Q: What does r2SCAN+rVV10 give for Hf0.5Zr0.5O2 in the tetragonal P42/nmc structure with Be replacing 3.12% of the cations, charge-balanced by vacancies on 1.56% of the O sites (epitaxially strained to the (111) plane of the polar phase at 0% biaxial strain, in its own lowest-energy orientation, single Zr16Hf15BeO63 SQS)?
A: The average in-plane normal stress, (σ_1 + σ_2)/2, tension positive is 0.0 GPa.